Computed values

the reaction Al(C2H5)(acac)* → Al(acac)* + C2H5* on Al/Ni-terminated NiAl(110), acac: acetylacetonate
functional: optB88-vdW//rev-vdW-DF2
remark: this method puts whole depositions too far uphill
reaction energy (each species adsorbed separately): 0.64 eV

B4C (space group Cm), interstitial N
functional: DD-RSH-CAM
distance from the N atom to its nearest neighbour, B (charge 0): 1.39 Å
distance from the N atom to its nearest neighbour, B (charge -1): 1.37 Å